With HLE17, we obtain for Pb substituting for Ga in Zn2GaNO2 in Cmc21 (1 in 6) a theoretical widest gap near the Fermi level of 0.911 eV and a theoretical gap between filled and empty levels of 0.000 eV.
Calculations on tetragonal Hf2FePtSb2 in I-42d with HSE06 yield a theoretical widest gap near the Fermi level of 1.677 eV and a theoretical gap between filled and empty levels of 1.677 eV.